Simulation summary

When monoclinic Sc₂O₃ (+1.5% uniaxial strain along [001], other dimensions held) is calculated with r2SCAN, the mean distance to the nearest neighbour is 2.077 Å, the shortest distance from O to its first shell of neighbours is 2.045 Å and the longest distance from O to its first shell of neighbours is 2.555 Å.
We ran r2SCAN on wurtzite AlN [P6₃mc, No. 186] (+1.5% shear strain between [1-100] and [11-20]) and found that its mean distance to the nearest neighbour is 1.884 Å, its shortest distance from Al to its first shell of neighbours is 1.884 Å and its longest distance from Al to its first shell of neighbours is 1.899 Å.
When tetragonal Al₂SnSe [I4̄2d, No. 122] (+3% biaxial strain in the (110) plane, other dimensions held) is calculated with r2SCAN, the mean distance to the nearest neighbour is 2.618 Å, the shortest distance from Se to its first shell of neighbours is 2.604 Å and the longest distance from Se to its first shell of neighbours is 2.647 Å.
When rhombohedral SnSb [R3m, No. 160] (on the lattice of BiSb) is calculated with PBEsol, the mean distance to the nearest neighbour is 3.042 Å and the mean distance from the Sn site to its 3 nearest neighbours is 3.042 Å.
We ran r2SCAN on Cs2CaS2 [Ibam] (on the lattice of Cs2CaSe2) and found that its mean distance to the nearest neighbour is 3.118 Å and its mean distance from the S site to its 2 nearest neighbours is 2.758 Å.
When tetragonal AgAl₄ [I4/mmm, No. 139] (on the lattice of CuAl4) is calculated with PBEsol, the mean distance to the nearest neighbour is 2.736 Å and the mean distance from the Ag site to its 12 nearest neighbours is 2.763 Å.
When hexagonal ZrS₂ [P6₃mc, No. 186] (-4.5% biaxial strain in the (0001) plane, other dimensions held) is calculated with HSE06+D3, the mean distance to the nearest neighbour is 2.520 Å, the shortest distance from S to its first shell of neighbours is 2.520 Å and the longest distance from S to its first shell of neighbours is 2.521 Å.
We ran r2SCAN on cubic SrLaZnIn [F4̄3m, No. 216] (on the lattice of CaLaZnIn) and found that its mean distance to the nearest neighbour is 3.311 Å and its mean distance from the Sr site to its 8 nearest neighbours is 3.311 Å.